DFT results

rev-vdW-DF2//r2SCAN+rVV10 run on amorphous HfO2 surface with 6.7 OH per nm², after dissociative adsorption Mo(cht)(CO)3 → Mo(cht)(CO)2* + CO, reaction Mo(cht)(CO)2* + H2 → Mo(cht)(CO)(H2)* + CO (with further changes of bonds), 1.19 nm² supercell (remark: not checked against measurements; one patch of a glass that a learned potential made; the precursor's own reaction is doubtful; the reference surface relaxed to a lower form; the surface rearranged as it relaxed) finished: ΔEr for forming the adsorbed products from the non-interacting reactants = 1.49 eV
rev-vdW-DF2//r2SCAN+rVV10 run on amorphous SiO2 with 4.1 OH per 100 Å² of surface, reaction O-[C3H9Si]* + Ni(dmap)2 → O-Ni(dmap)* + [C3H9Si]dmap (Ni(dmap)2 = bis(1-dimethylamino-2-propoxo)nickel) at a full inhibitor layer of (dimethylamino)trimethylsilane (bound by SiMe3(NMe2) + H* → SiC3H9* + C2H7N; 2.8 per nm²), 1.45 nm² supercell (remark: not checked against measurements; one patch of a glass that a learned potential made; the slab has a lower form) finished: ΔEr for forming the adsorbed products from the non-interacting reactants = 1.67 eV, reaction energy including product desorption, relative to the separated reactants = 1.07 eV
optB88-vdW//r2SCAN+rVV10 run on clean (0001) surface of cobalt, reaction RuCp2 → C10H9Ru* + H* (by C-H scission; RuCp2 = bis(cyclopentadienyl)ruthenium), 0.84 nm² supercell (remark: not checked against measurements) finished: E(adsorbed products) − E(separated reactants), with the surface annealed = -1.11 eV
optB88-vdW//r2SCAN+rVV10 run on clean (111) surface of copper, reaction TiBr4 → TiBr3* + Br* at a full inhibitor layer of aniline (bound by aniline → C6H6N* + ½ H2; 5.4 per nm²), 1.48 nm² supercell (remark: not checked against measurements; a surface atom is drawn up, over an unknown barrier; includes a rearrangement of the surface; the inhibitors move aside, over an unknown barrier) finished: ΔEr for forming the adsorbed products from the non-interacting reactants = -0.01 eV